Computed values

PBEsol+D3(BJ) run on CsBaI3(0 0 1) surface in Pnma, 10.1 Å thick (remark: doubtful: it includes the strain energy of another functional's geometry) finished: surface energy = 0.26 J m-2